First-principles data

| Compound | Space group | System | Functional | Remark | γ_surf [J m⁻²] |
|---|---|---|---|---|---|
| ordered Cd0.5Zn0.5S0.5Se0.5(100) surface | #31 | film thickness 8.1 Å | HISS | doubtful: it includes the strain energy of another functional's geometry | 0.38 |
| Ga2Pd2LaBa(11-20) surface | #164 | film thickness 9.0 Å | GGA-PBEsol | - | 0.89 |